Calculations on orthorhombic lithium aluminum disulfide (space group #33) with HSE yield a formation energy of -1.43 eV per atom.

With r2SCAN+rVV10, we obtain for NdTcB2O8 (space group P-1) a formation energy of -2.46 eV per atom.

Calculations on orthorhombic ILaLu2O4 (space group #63) with GGA-PBE yield a formation energy of -3.15 eV per atom.

With GGA-PBE, we obtain for cubic RhSm2Zn (space group #225) a formation energy of -0.51 eV per atom.

Calculations on trigonal AuCuSn2 (space group #164) with GGA-PBEsol yield a formation energy of -0.14 eV per atom.

Calculations on Ag2CdSeI2 (space group Cmc21) with HSE06+D3 yield a formation energy of -0.38 eV per atom.

Calculations on monoclinic gadolinium diboride (space group #12) with r²SCAN yield a formation energy of -0.47 eV per atom.

With r2SCAN+U, we obtain for monoclinic CoF6Mn (space group #5) a formation energy of -2.46 eV per atom.

With r²SCAN, we obtain for monoclinic Al5Fe4Nb (space group #12) a formation energy of -0.21 eV per atom.

Calculations on trigonal diarsenic trioxide (space group #150) with r2SCAN+D4 yield a formation energy of -1.21 eV per atom. Experimentally, As2O3 (phase not stated) has a formation enthalpy of -157 kcal/mol (298 K).

Calculations on tetragonal Br2CoI3K2 (space group #81) with r2SCAN+U yield a formation energy of -1.07 eV per atom.

With r²SCAN, we obtain for orthorhombic AlCoHf (space group #62) a formation energy of -0.48 eV per atom.

Calculations on triclinic C2Fe2O7 (space group #2) with GGA-PBE yield a formation energy of -1.27 eV per atom.

With r²SCAN, we obtain for tetragonal AgCu3Ho2Si4 (space group #115) a formation energy of -0.55 eV per atom.

Calculations on Au4In3Sn3 (space group P-6m2) with r²SCAN yield a formation energy of -0.21 eV per atom.

With GGA-PBE, we obtain for trigonal Cu3Os2Ru4 (space group #164) a formation energy of 0.04 eV per atom.